Computed values

1. RuAu3 (Cmmm): TPSS density of states N(E) averaged over approximately E_F ± 0.2 eV 0.725 states/eV per atom, mean magnitude of the group velocity on the Fermi surface 3.789 10⁵ m/s
2. Au (Fm-3m), ε_[001] = +3%, uniaxial: r2SCAN+SOC calculated VBM–CBM gap 0.00 eV [expt.: unstrained Au (Fm-3m): band gap 0 eV (a metal, no gap)]
3. Rb2Mg2PSb (P4mm): HSE06 calculated VBM–CBM gap 1.82 eV
4. Ag2ZnSnS3Se (Cm): PBEsol bulk modulus B_0 63 GPa
5. AlB4N5 (I-4), under 4 GPa pressure: rSCAN calculated direct band gap 5.279 eV
6. Zn2GeSiN4 (I-42m), ε_[001] = -2%, uniaxial: PBEsol on HSE06 bands with spin–orbit coupling electron mobility averaged over all directions at room temperature 802.4 cm²/(V s), electron mobility parallel to the applied stress at room temperature 626.9 cm²/(V s), average μ_e perpendicular to the stress direction at room temperature 890.2 cm²/(V s), isotropically averaged hole mobility (T = 300 K) 31.72 cm²/(V s), hole mobility along the stress direction at room temperature 11.68 cm²/(V s), 300 K mobility of holes averaged over directions perpendicular to the stress 41.74 cm²/(V s)
7. MgNi2Cu3 (P6/mmm): EAM (force field) softest optical mode frequency at q = 0 (negative if unstable) -52.85 cm⁻¹
8. MgO (P42/mnm), -1.5% uniaxial strain along [110]: PBEsol softest optical mode frequency at q = 0 (negative if unstable) 101.2 cm⁻¹, average κ_L at room temperature 68.66 W/mK, κ_lat ⊥ c at room temperature 61.58 W/mK, lattice contribution to the c-axis thermal conductivity at room temperature 82.84 W/mK, direction-averaged lattice contribution to the thermal conductivity at room temperature with every element isotopically pure 74.03 W/mK [expt.: unstrained MgO (Fm-3m): thermal conductivity 38 W/(m K) (polycrystal, 311 K, spectroscopically pure), thermal conductivity 36 W/(m K) (approximate value), thermal conductivity 34.3 W/(m K) (298 K)]
9. Hf3Ga5 (Pmmm): HSE12 V/N 17.7 Å³ per atom
10. Föppl-structure LiO, [0001], [11-20] shear strain component = +1.5%: HSE06+BSE lowest direct exciton binding energy 2.555 eV, excitation energy of the lowest-lying bright excitonic state 3.627 eV
11. KNa4F5 (R-3m): PET-MAD-S 1.6 (machine-learned potential) V/N 13.4 Å³ per atom
12. VFeSb (P63/mmc): HSE06 (remark: doubtful) net spin moment 1.20 μB/atom